Computed values

PbTa<sub>2</sub>O<sub>6</sub> (P4/mmm, no. 123), uniaxial strain ∥ [001]: +2.25% | HSE06 | computed smallest direct gap: 3.676 eV
ScCu<sub>2</sub>Ga<sub>3</sub> (P6/mmm, no. 191) | LDA | density of states within about 0.2 eV of the Fermi level: 0.307 states/eV per atom
SrNbNO2 (P4mm), +1.5% shear strain between [100] and [001] | PBEsol | energy relative to the unstrained cell: 0.664 meV/atom | shear stress: 1.047 GPa
Nb<sub>2</sub>Se<sub>5</sub> (C2/c, no. 15) | r2SCAN | formation energy: -0.67 eV per atom
Ni<sub>2</sub>Cu<sub>2</sub>InSn (I4mm, no. 107) | r2SCAN | lowest optical phonon at the zone centre (negative if imaginary): 90.73 cm⁻¹
TiV4W (F-43m), +2% biaxial strain in the (001) plane, other dimensions held | TM | density of states within about 0.2 eV of the Fermi level: 1.631 states/eV per atom | energy relative to the unstrained cell: 13.55 meV/atom | mean in-plane stress, positive in tension: 7.332 GPa
Mg<sub>3</sub>BN<sub>3</sub> (P6<sub>3</sub>/m, no. 176) | MACE-MPA-0 (machine-learned potential) | shear modulus (Hill average): 77.57 GPa | Young's modulus (Hill average): 191.1 GPa | energy relative to the P63/mmc structure: 29.58 meV/atom | Poisson's ratio (Hill average): 0.231 | longitudinal speed of sound in a polycrystal: 8.747 km/s | transverse speed of sound in a polycrystal: 5.170 km/s
SrCaPt3Zn (R3m), at 5 GPa | PBEsol | computed band gap: 0.00 eV
B<sub>2</sub>NP (P-4m2, no. 115), pressurized to 6 GPa | PBEsol | lowest optical phonon at the zone centre (negative if imaginary): 395.3 cm⁻¹ | mean lattice thermal conductivity at 300 K: 168.4 W/(m K) | lattice thermal conductivity across the c axis at 300 K: 167.9 W/(m K) | lattice thermal conductivity along the c axis at 300 K: 169.5 W/(m K) | mean lattice thermal conductivity at 300 K with a single isotope of each element: 179.4 W/(m K)
RuNi<sub>2</sub>Al<sub>3</sub> (P4/mmm, no. 123) | r2SCAN | lattice constant a: 2.968 Å | lattice constant c: 8.395 Å | density: 6.725 g/cm³ | mean distance to the nearest neighbour: 2.510 Å | mean distance from Al to its 14 nearest neighbours: 2.689 Å
YZn<sub>2</sub>Ga<sub>2</sub> (I4/mmm, no. 139) | PBEsol | elastic constant C33: 135.9 GPa | elastic constant C44: 51.14 GPa | Drude plasma energy (mean over directions): 5.277 eV | Drude plasma energy (in the basal plane): 5.767 eV | Drude plasma energy (along c): 4.124 eV | resistivity times mean free path, ρλ (mean over directions): 16.11 10⁻¹⁶ Ω m²
ordered CdS<sub>0.6</sub>Te<sub>0.4</sub> (I-4m2, no. 119) | Stillinger-Weber (force field) | bulk modulus: 51 GPa